Simulation summary

We ran r2SCAN meta-GGA on an O atom (bonded to 4 Zn; 3.56 Å from the defect) at interstitial H (charge +1; as a hydroxyl; nearest metals Ga at 2.5 Å, Ga at 2.6 Å, Ga at 2.7 Å, In at 2.8 Å and Zn at 2.8 Å) in amorphous InGaZnO4 (cooled at 270 K/ps) (remark: such values missed their lab check; a learned potential made the glass) and found that its ¹⁷O NMR quadrupolar coupling parameter C_Q is -0.78 MHz and its η (EFG) is 0.77.

When an O atom (bonded to 3 Ga and 1 Zn; to 2 Ga and 1 Zn without the defect; 1.85 Å from the defect) at an O vacancy (charge +2; the missing O was bonded to 3 Ga; nearest metals Ga at 1.9 Å, Ga at 1.9 Å, Ga at 2.4 Å, Zn at 2.7 Å and Zn at 3.1 Å) in amorphous In-Ga-Zn oxide (In:Ga:Zn = 1:3:2) is calculated with r2SCAN meta-GGA (remark: such values missed their lab check; a learned potential made the glass), the ¹⁷O NMR quadrupolar coupling parameter C_Q is -3.12 MHz and the η (EFG) is 0.59.

We ran HSE06 on r2SCAN geometries on an O atom (bonded to 1 In, 1 Ga and 2 Zn at 1.88 to 2.23 Å) in non-crystalline In–Ga–Zn oxide with [In]:[Ga]:[Zn] = 2:1:1 (pristine structure from quench run 5) (remark: such values missed their lab check; a learned potential made the glass; the sign means little, as η is near 1) and found that its ¹⁷O NMR quadrupolar coupling parameter C_Q is 1.28 MHz.

We ran r2SCAN with semicore states on an O atom (bonded to 3 In at 2.08 to 2.28 Å) in non-crystalline In–Ga–Zn oxide with [In]:[Ga]:[Zn] = 3:1:1 (pristine structure from quench run 2) (remark: such values missed their lab check; a learned potential made the glass) and found that its ¹⁷O NMR quadrupolar coupling parameter C_Q is 4.24 MHz.

When an O atom (neighbours In at 2.17 Å (which has 4 O), In at 2.20 Å (6 O), In at 2.21 Å (5 O), In at 2.42 Å (5 O); 2.63 Å from the defect) at an O vacancy (charge 0; the missing O was bonded to 3 In; nearest metals In at 1.8 Å, In at 2.2 Å, In at 2.3 Å, In at 2.8 Å and Ga at 3.8 Å) in amorphous In-Ga-O with In:Ga = 3:1 is calculated with r2SCAN meta-GGA (remark: such values missed their lab check; a learned potential made the glass), the ¹⁷O NMR quadrupolar coupling parameter C_Q is -3.21 MHz and the η (EFG) is 0.70.